Relaxed structures from a DFT study of Si on P's site at the Ga core of the 30° Shockley partial in GaP (F-43m)

They can include metastable forms and reference structures, such as a clean host or a free molecule. Learned potentials proposed many of the starting structures, and made any amorphous part.

The defect in the perfect supercell (Ga288P287Si, charge -1), relaxed in r2SCAN:
576
Lattice="20.0321 -18.8864 0 20.0321 18.8864 0 0 0 15.4207" pbc="T T T"
P 20.032 -16.525 0
Ga 22.256 -15.739 0.001
P 15.58 -13.377 0.001
P 22.257 -13.377 0
Ga 17.805 -12.591 0
Ga 24.483 -12.59 0
P 11.129 -10.229 0
P 17.805 -10.229 0
P 24.482 -10.23 0.001
Ga 13.354 -9.443 0
Ga 20.031 -9.443 0
Ga 26.709 -9.44 -0.001
P 13.354 -7.081 0
P 20.031 -7.082 0
P 26.712 -7.082 0
Ga 8.903 -6.294 0
Ga 15.58 -6.295 0
Ga 22.259 -6.296 0
P 8.903 -3.934 0
P 15.58 -3.934 0
P 22.256 -3.935 0
P 28.924 -3.928 0.017
P 35.634 -3.929 0
Ga 24.485 -3.15 -0.001
Ga 4.451 -3.147 0
Ga 11.129 -3.146 0
Ga 17.806 -3.148 0
P 4.451 -0.786 0
P 11.129 -0.786 0
P 17.807 -0.787 0
P 24.486 -0.788 0
P 31.151 -0.78 0.017
P 37.841 -0.787 -0.001
Ga 6.676 0.001 0
Ga 13.355 0.002 0
Ga 20.034 -0.001 0
Ga 26.716 -0.005 -0.001
P 6.677 2.361 0
P 13.355 2.361 0
P 20.033 2.36 0
P 26.711 2.359 0
P 33.386 2.358 0
Ga 8.903 3.149 0
Ga 15.582 3.148 0
Ga 22.26 3.147 0
Ga 28.938 3.147 -0.001
Ga 35.61 3.147 -0.001
P 8.903 5.507 0
P 15.582 5.506 0
P 22.259 5.508 0
P 28.935 5.51 0
Ga 11.129 6.298 0.001
Ga 17.806 6.298 0
Ga 24.485 6.295 0
Ga 31.161 6.295 0
P 11.13 8.654 -0.001
P 17.806 8.657 -0.001
P 24.484 8.656 0
Ga 13.362 9.439 0.009
Ga 20.031 9.444 0
Ga 26.709 9.444 0
P 13.356 11.782 -0.001
P 20.032 11.804 -0.001
P 26.709 11.805 0
Ga 15.57 12.598 0
Ga 22.256 12.591 0
P 22.26 14.952 0
Ga 17.812 15.734 0.009
Ga 20.029 18.885 0.001
Ga 18.916 -15.741 1.927
P 18.918 -13.378 1.928
P 25.597 -13.377 1.928
Ga 14.466 -12.591 1.928
Ga 21.143 -12.591 1.928
P 14.467 -10.229 1.928
P 21.143 -10.23 1.928
P 27.824 -10.229 1.927
Ga 10.016 -9.443 1.927
Ga 16.692 -9.442 1.928
Ga 23.369 -9.443 1.928
P 10.016 -7.082 1.927
P 16.692 -7.081 1.928
P 23.369 -7.083 1.928
P 30.051 -7.08 1.924
Ga 12.241 -6.295 1.927
Ga 18.919 -6.295 1.928
Ga 25.598 -6.296 1.926
Ga 32.281 -6.288 1.917
P 5.566 -3.934 1.927
P 12.242 -3.934 1.927
P 18.918 -3.935 1.927
P 25.584 -3.935 1.934
P 32.264 -3.929 1.939
Ga 27.812 -3.153 1.928
Ga 34.494 -3.158 1.917
Ga 7.79 -3.147 1.928
Ga 14.467 -3.147 1.927
Ga 21.145 -3.148 1.927
P 1.115 -0.787 1.928
P 7.79 -0.786 1.928
P 14.468 -0.786 1.927
P 21.146 -0.787 1.927
P 27.822 -0.788 1.93
P 34.497 -0.791 1.924
Ga 3.338 0.001 1.928
Ga 10.016 0.001 1.928
Ga 16.694 0 1.927
Ga 23.374 -0.002 1.927
Ga 30.049 0.011 1.928
Ga 36.72 -0.006 1.924
P 3.339 2.361 1.928
P 10.016 2.361 1.928
P 16.695 2.36 1.927
P 23.372 2.36 1.927
P 30.044 2.372 1.934
P 36.724 2.359 1.927
Ga 5.564 3.149 1.928
Ga 12.242 3.149 1.928
Ga 18.921 3.148 1.927
Ga 25.6 3.146 1.927
Ga 32.274 3.146 1.926
P 12.243 5.507 1.928
P 18.921 5.508 1.927
P 25.597 5.508 1.927
P 32.273 5.51 1.928
Ga 7.791 6.299 1.927
Ga 14.472 6.29 1.931
Ga 21.146 6.296 1.927
Ga 27.823 6.296 1.927
P 14.473 8.644 1.934
P 21.146 8.656 1.927
P 27.822 8.658 1.927
Ga 10.02 9.449 1.924
Ga 16.694 9.445 1.929
Ga 23.371 9.443 1.927
P 16.694 11.804 1.925
P 23.371 11.804 1.927
Ga 18.918 12.59 1.929
Ga 25.596 12.592 1.927
P 18.932 14.951 1.934
Ga 21.151 15.738 1.931
P 20.031 -16.526 3.855
Ga 22.256 -15.739 3.855
P 15.579 -13.379 3.855
P 22.257 -13.378 3.855
Ga 17.804 -12.592 3.855
Ga 24.483 -12.59 3.855
P 11.128 -10.229 3.855
P 17.804 -10.23 3.855
P 24.484 -10.229 3.855
Ga 13.354 -9.442 3.855
Ga 20.03 -9.444 3.855
Ga 26.711 -9.441 3.854
P 13.354 -7.081 3.855
P 20.03 -7.083 3.856
P 26.711 -7.081 3.855
Ga 8.903 -6.295 3.855
Ga 15.58 -6.295 3.855
Ga 22.257 -6.296 3.855
Ga 28.941 -6.293 3.851
P 8.905 -3.934 3.855
P 15.579 -3.934 3.855
P 22.251 -3.935 3.858
P 28.934 -3.933 3.855
P 35.613 -3.935 3.853
Ga 31.168 -3.153 3.858
Ga 4.455 -3.147 3.857
Ga 11.129 -3.147 3.855
Ga 17.805 -3.148 3.854
Ga 24.477 -3.149 3.858
P 4.453 -0.786 3.856
P 11.129 -0.786 3.855
P 17.807 -0.788 3.855
P 24.483 -0.787 3.856
P 31.158 -0.787 3.855
P 37.837 -0.788 3.854
Ga 6.677 0.001 3.855
Ga 13.355 0.001 3.855
Ga 20.033 0 3.854
Ga 26.712 -0.002 3.855
Ga 33.386 -0.007 3.851
P 6.678 2.362 3.855
P 13.356 2.361 3.855
P 20.033 2.36 3.854
P 26.709 2.361 3.856
P 33.385 2.358 3.855
Ga 15.583 3.145 3.857
Ga 22.26 3.147 3.854
Ga 35.61 3.144 3.854
Ga 8.904 3.15 3.855
Ga 28.934 3.153 3.858
P 8.904 5.51 3.855
P 15.584 5.503 3.858
P 22.259 5.508 3.854
P 28.933 5.515 3.858
Ga 11.131 6.299 3.855
Ga 17.808 6.296 3.855
Ga 24.485 6.295 3.854
Ga 31.161 6.295 3.855
P 11.13 8.658 3.854
P 17.809 8.655 3.856
P 24.485 8.656 3.854
Ga 13.358 9.445 3.854
Ga 20.034 9.443 3.856
Ga 26.709 9.445 3.854
P 13.355 11.803 3.853
P 20.034 11.803 3.856
P 26.71 11.806 3.854
Ga 15.58 12.591 3.853
Ga 22.258 12.59 3.855
P 22.265 14.951 3.858
Ga 17.805 15.735 3.854
Ga 20.029 18.884 3.855
Ga 18.916 -15.741 5.783
P 18.918 -13.379 5.783
P 25.597 -13.377 5.783
Ga 14.466 -12.592 5.783
Ga 21.143 -12.591 5.783
P 14.466 -10.23 5.783
P 21.144 -10.23 5.783
P 27.823 -10.229 5.783
Ga 10.016 -9.442 5.783
Ga 16.692 -9.443 5.783
Ga 23.371 -9.443 5.783
P 10.016 -7.081 5.783
P 16.692 -7.082 5.783
P 23.37 -7.082 5.783
P 30.049 -7.081 5.783
Ga 12.241 -6.294 5.783
Ga 18.918 -6.296 5.783
Ga 25.599 -6.295 5.783
Ga 32.279 -6.296 5.783
P 5.569 -3.934 5.783
P 12.242 -3.934 5.783
P 18.914 -3.935 5.783
P 25.593 -3.934 5.783
P 32.275 -3.936 5.783
Ga 27.825 -3.151 5.783
Ga 34.501 -3.153 5.783
Ga 7.793 -3.147 5.783
Ga 14.467 -3.147 5.783
Ga 21.139 -3.148 5.783
P 1.113 -0.787 5.783
P 7.791 -0.786 5.783
P 14.468 -0.787 5.783
P 21.144 -0.787 5.783
P 27.823 -0.788 5.783
P 34.498 -0.789 5.783
Ga 3.337 0 5.783
Ga 10.016 0.002 5.783
Ga 16.695 -0.002 5.783
Ga 23.371 -0.001 5.783
Ga 30.052 -0.002 5.783
Ga 36.723 -0.005 5.783
P 3.338 2.361 5.783
P 10.017 2.362 5.783
P 16.697 2.357 5.783
P 23.37 2.361 5.783
P 30.046 2.362 5.783
P 36.724 2.359 5.783
Ga 5.564 3.149 5.783
Ga 18.922 3.147 5.783
Ga 25.597 3.147 5.783
Ga 32.274 3.144 5.783
Ga 12.243 3.15 5.783
P 12.243 5.509 5.783
P 18.922 5.507 5.783
P 25.596 5.509 5.783
P 32.273 5.508 5.783
Ga 7.791 6.298 5.783
Ga 14.47 6.296 5.783
Ga 21.147 6.295 5.783
Ga 27.821 6.301 5.783
P 14.47 8.655 5.783
P 21.148 8.655 5.783
P 27.821 8.661 5.783
Ga 10.019 9.447 5.783
Ga 16.695 9.444 5.783
Ga 23.372 9.443 5.783
P 16.694 11.804 5.783
P 23.373 11.803 5.783
Ga 18.919 12.59 5.783
Ga 25.597 12.591 5.783
P 18.921 14.951 5.783
Ga 21.145 15.738 5.783
P 20.031 -16.526 7.711
Ga 22.256 -15.739 7.71
P 15.579 -13.379 7.71
P 22.257 -13.378 7.71
Ga 17.804 -12.592 7.71
Ga 24.483 -12.59 7.71
P 11.128 -10.229 7.71
P 17.804 -10.23 7.71
P 24.484 -10.229 7.71
Ga 13.354 -9.443 7.71
Ga 20.03 -9.444 7.71
Ga 26.711 -9.441 7.711
P 13.354 -7.081 7.71
P 20.03 -7.083 7.71
P 26.711 -7.081 7.711
Ga 8.903 -6.295 7.711
Ga 15.58 -6.295 7.711
Ga 22.257 -6.296 7.71
Ga 28.941 -6.293 7.714
P 8.905 -3.934 7.711
P 15.579 -3.934 7.711
P 22.25 -3.935 7.708
P 28.934 -3.933 7.71
P 35.613 -3.935 7.713
Ga 31.168 -3.153 7.707
Ga 4.455 -3.147 7.709
Ga 11.129 -3.147 7.711
Ga 17.805 -3.148 7.712
Ga 24.477 -3.149 7.708
P 4.453 -0.786 7.71
P 11.129 -0.786 7.71
P 17.806 -0.788 7.711
P 24.483 -0.787 7.709
P 31.158 -0.787 7.71
P 37.837 -0.789 7.711
Ga 6.677 0.002 7.71
Ga 13.355 0.001 7.71
Ga 20.033 0 7.711
Ga 26.712 -0.002 7.711
Ga 33.386 -0.007 7.714
P 6.678 2.362 7.71
P 13.356 2.36 7.71
P 20.033 2.36 7.711
P 26.709 2.361 7.709
P 33.385 2.358 7.711
Ga 15.583 3.145 7.709
Ga 22.26 3.147 7.711
Ga 35.61 3.144 7.711
Ga 8.904 3.15 7.71
Ga 28.934 3.153 7.707
P 8.904 5.51 7.711
P 15.584 5.503 7.707
P 22.259 5.508 7.711
P 28.933 5.514 7.708
Ga 11.131 6.299 7.711
Ga 17.808 6.296 7.71
Ga 24.485 6.295 7.711
Ga 31.161 6.295 7.71
P 11.131 8.658 7.711
P 17.809 8.655 7.71
P 24.485 8.656 7.711
Ga 13.358 9.445 7.711
Ga 20.034 9.443 7.71
Ga 26.709 9.445 7.711
P 13.355 11.803 7.713
P 20.034 11.803 7.71
P 26.71 11.806 7.711
Ga 15.58 12.591 7.712
Ga 22.258 12.59 7.71
P 22.265 14.951 7.707
Ga 17.805 15.735 7.711
Ga 20.029 18.884 7.711
Ga 18.916 -15.741 9.639
P 18.918 -13.378 9.638
P 25.597 -13.377 9.638
Ga 14.466 -12.591 9.638
Ga 21.143 -12.591 9.638
P 14.467 -10.229 9.638
P 21.143 -10.23 9.638
P 27.824 -10.229 9.639
Ga 10.016 -9.443 9.638
Ga 16.692 -9.443 9.638
Ga 23.369 -9.443 9.638
P 10.016 -7.082 9.638
P 16.692 -7.081 9.638
P 23.369 -7.083 9.637
P 30.051 -7.08 9.642
Ga 12.241 -6.295 9.638
Ga 18.919 -6.295 9.638
Ga 25.597 -6.296 9.64
Ga 32.281 -6.288 9.648
P 5.566 -3.934 9.638
P 12.242 -3.934 9.639
P 18.918 -3.935 9.638
P 25.584 -3.935 9.632
P 32.265 -3.929 9.626
Ga 27.811 -3.153 9.638
Ga 34.495 -3.157 9.648
Ga 7.79 -3.147 9.638
Ga 14.467 -3.147 9.639
Ga 21.144 -3.148 9.639
P 1.115 -0.787 9.637
P 7.79 -0.786 9.638
P 14.468 -0.786 9.638
P 21.145 -0.787 9.638
P 27.822 -0.787 9.636
P 34.497 -0.791 9.642
Ga 3.338 0.001 9.637
Ga 10.016 0.001 9.638
Ga 16.694 0 9.638
Ga 23.374 -0.002 9.639
Ga 30.049 0.01 9.638
Ga 36.72 -0.006 9.641
P 3.339 2.362 9.638
P 10.016 2.361 9.638
P 16.695 2.36 9.638
P 23.372 2.36 9.638
P 30.044 2.372 9.632
P 36.724 2.359 9.639
Ga 5.564 3.149 9.638
Ga 12.242 3.149 9.638
Ga 18.921 3.148 9.638
Ga 25.6 3.146 9.639
Ga 32.274 3.146 9.64
P 12.243 5.507 9.637
P 18.92 5.508 9.638
P 25.597 5.508 9.639
P 32.273 5.509 9.638
Ga 7.791 6.299 9.639
Ga 14.472 6.29 9.634
Ga 21.146 6.296 9.639
Ga 27.823 6.296 9.639
P 14.473 8.644 9.632
P 21.146 8.656 9.639
P 27.822 8.658 9.638
Ga 10.02 9.449 9.641
Ga 16.694 9.445 9.637
Ga 23.371 9.443 9.638
P 16.694 11.804 9.64
P 23.371 11.804 9.638
Ga 18.918 12.59 9.637
Ga 25.596 12.592 9.638
P 18.932 14.951 9.632
Ga 21.151 15.738 9.634
P 28.925 -3.928 11.548
P 31.151 -0.78 11.549
P 20.032 -16.525 11.565
Ga 22.256 -15.739 11.565
P 15.58 -13.377 11.565
P 22.257 -13.377 11.565
Ga 17.805 -12.591 11.566
Ga 24.483 -12.59 11.566
P 11.129 -10.23 11.566
P 17.805 -10.229 11.565
P 24.482 -10.23 11.565
Ga 13.354 -9.443 11.566
Ga 20.031 -9.443 11.566
Ga 26.709 -9.441 11.566
P 13.354 -7.081 11.566
P 20.031 -7.082 11.566
P 26.711 -7.082 11.565
Ga 8.903 -6.294 11.566
Ga 15.58 -6.295 11.566
Ga 22.259 -6.295 11.566
Ga 28.942 -6.288 11.575
P 8.903 -3.934 11.566
P 15.58 -3.934 11.566
P 22.256 -3.935 11.566
P 35.634 -3.929 11.566
Ga 24.485 -3.15 11.567
Ga 31.168 -3.153 11.578
Ga 4.451 -3.147 11.566
Ga 11.129 -3.146 11.566
Ga 17.806 -3.148 11.566
P 4.451 -0.787 11.566
P 11.129 -0.786 11.566
P 17.807 -0.787 11.566
P 24.486 -0.788 11.566
P 37.841 -0.788 11.566
Ga 6.676 0.001 11.566
Ga 13.355 0.002 11.566
Ga 20.034 -0.001 11.566
Ga 26.716 -0.005 11.567
Ga 33.381 -0.01 11.575
P 6.677 2.361 11.566
P 13.355 2.361 11.566
P 20.033 2.36 11.566
P 26.711 2.359 11.566
P 33.386 2.358 11.565
Ga 8.903 3.149 11.565
Ga 15.582 3.148 11.566
Ga 22.26 3.147 11.566
Ga 28.938 3.147 11.567
Ga 35.61 3.147 11.567
P 8.903 5.507 11.566
P 15.582 5.506 11.565
P 22.259 5.508 11.566
P 28.935 5.51 11.566
Ga 11.129 6.298 11.565
Ga 17.807 6.298 11.566
Ga 24.485 6.295 11.566
Ga 31.161 6.295 11.566
P 11.13 8.654 11.567
P 17.806 8.657 11.566
P 24.484 8.656 11.566
Ga 13.362 9.439 11.556
Ga 20.031 9.444 11.566
Ga 26.709 9.444 11.566
P 13.356 11.781 11.565
P 20.032 11.804 11.566
P 26.709 11.805 11.566
Ga 15.57 12.598 11.566
Ga 22.256 12.591 11.566
P 22.26 14.952 11.565
Ga 17.812 15.733 11.556
Ga 20.029 18.885 11.565
Ga 18.921 -15.733 13.493
P 18.921 -13.372 13.493
P 25.592 -13.382 13.493
Ga 14.466 -12.592 13.493
Ga 21.146 -12.588 13.493
P 14.467 -10.229 13.493
P 21.145 -10.228 13.493
P 27.814 -10.241 13.493
Ga 10.016 -9.443 13.493
Ga 16.692 -9.443 13.493
Ga 23.371 -9.441 13.493
Ga 30.037 -9.447 13.493
P 10.016 -7.081 13.493
P 16.693 -7.082 13.493
P 23.371 -7.081 13.493
P 30.048 -7.105 13.493
Ga 12.241 -6.294 13.493
Ga 18.919 -6.295 13.493
Ga 25.6 -6.294 13.493
Ga 32.275 -6.284 13.492
P 5.566 -3.934 13.493
P 12.242 -3.934 13.493
P 18.918 -3.935 13.493
P 25.598 -3.934 13.493
Si 32.274 -3.936 13.493
Ga 27.835 -3.157 13.493
Ga 34.487 -3.153 13.493
Ga 7.79 -3.147 13.493
Ga 14.467 -3.147 13.493
Ga 21.145 -3.149 13.493
P 1.112 -0.788 13.493
P 7.79 -0.786 13.493
P 14.468 -0.786 13.493
P 21.146 -0.788 13.493
P 27.827 -0.791 13.493
P 34.52 -0.781 13.493
Ga 3.335 -0.001 13.493
Ga 10.016 0.002 13.493
Ga 16.694 0 13.493
Ga 23.374 -0.002 13.493
Ga 30.061 -0.009 13.493
Ga 36.725 0.011 13.493
P 3.336 2.359 13.493
P 10.016 2.361 13.493
P 16.695 2.36 13.493
P 23.373 2.36 13.493
P 30.048 2.359 13.493
P 36.733 2.372 13.493
Ga 5.561 3.146 13.493
Ga 18.921 3.148 13.493
Ga 25.6 3.145 13.493
Ga 32.274 3.144 13.493
Ga 12.242 3.15 13.493
P 12.242 5.509 13.493
P 18.92 5.508 13.493
P 25.598 5.508 13.493
P 32.273 5.508 13.493
Ga 7.785 6.291 13.493
Ga 14.469 6.298 13.493
Ga 21.146 6.296 13.493
Ga 27.823 6.296 13.493
P 14.468 8.653 13.493
P 21.146 8.656 13.493
P 27.822 8.658 13.493
Ga 16.69 9.448 13.493
Ga 23.37 9.444 13.493
P 16.69 11.806 13.493
P 23.371 11.804 13.493
Ga 18.913 12.593 13.493
Ga 25.595 12.592 13.493
P 18.922 14.953 13.493
Ga 21.143 15.737 13.493
Ga 28.943 -6.288 15.411
Ga 31.167 -3.153 15.408
Ga 33.381 -0.01 15.411
